Calculated properties

According to r2SCAN, Ni₂Rh₇ (space group P3̄1m) has an avg. Bader vol. (Ni) of 10.6 Å^3 and an avg. Bader vol. (Rh) of 13.9 Å^3. According to r2SCAN, Sc₆PdPt₅ (space group Cmmm) has an avg. Bader vol. (Sc) of 10.2 Å^3, an avg. Bader vol. (Pd) of 22.5 Å^3 and an avg. Bader vol. (Pt) of 25.8 Å^3. According to r2SCAN+rVV10, UBrCl2 (space group Cmcm) has an avg. Bader vol. (U) of 20.7 Å^3, an avg. Bader vol. (Br) of 32.0 Å^3 and an avg. Bader vol. (Cl) of 24.8 Å^3. According to r2SCAN+U, CaCo(PO₄)₂ (space group C2/m) has an avg. Bader vol. (Ca) of 12.2 Å^3, an avg. Bader vol. (Co) of 7.4 Å^3, an avg. Bader vol. (P) of 2.8 Å^3 and an avg. Bader vol. (O) of 14.8 Å^3. According to r2SCAN, CaAgF₅ (space group P1̄) has an avg. Bader vol. (Ag) of 14.4 Å^3, an avg. Bader vol. (Ca) of 11.8 Å^3 and an avg. Bader vol. (F) of 14.7 Å^3. At the r2SCAN+rVV10 level, C₁₆H₆Cu₂N₁₆ (space group P2₁/c) shows an avg. Bader vol. (Cu) of 10.0 Å^3, an avg. Bader vol. (C) of 8.1 Å^3, an avg. Bader vol. (N) of 17.4 Å^3 and an avg. Bader vol. (H) of 5.3 Å^3. At the r2SCAN level, tetragonal LaFeAsO shows an avg. Bader vol. (La) of 19.6 Å^3, an avg. Bader vol. (Fe) of 13.5 Å^3, an avg. Bader vol. (As) of 26.8 Å^3 and an avg. Bader vol. (O) of 13.3 Å^3. At the r2SCAN level, NbMo₃Mn₈ (space group P3m1) shows an avg. Bader vol. (Nb) of 15.1 Å^3, an avg. Bader vol. (Mo) of 17.1 Å^3 and an avg. Bader vol. (Mn) of 12.6 Å^3.